Simulation summary

formula  space group  case  functional  remark  result
DyPS4  No. 142  As_S, Wyckoff site 32g, x = 0.09, y = 0.11, z = 0.0  r²SCAN with HSE06 band edges  further charges may be stable; 4f levels left out  (+1/+3) defect level above the top of the valence band 0.30 eV; (+1/+3) defect level below the bottom of the conduction band 2.91 eV; (−1/+1) defect level above the top of the valence band 1.65 eV; (−1/+1) defect level below the bottom of the conduction band 1.56 eV
BaAg2PdF6  No. 12  K_Ba  r²SCAN with HSE06 band edges  -  (−1/0) defect level above the top of the valence band 1.20 eV; (−1/0) defect level below the bottom of the conduction band 2.09 eV